With r2SCAN, we obtain for ruthenium at an interstitial site in monoclinic Al₇BN₈ [Cm, No. 8] (chemically ordered alloy) (remark: the spin is unsure; a lower state may be missing) a local magnetic moment on the Ru atom in charge state +4, within its PAW sphere of 1.24 μB, a local magnetic moment on the Ru atom in charge state +3, within its PAW sphere of 0.68 μB and a local magnetic moment on the Ru atom in charge state -1, within its PAW sphere of 0.76 μB.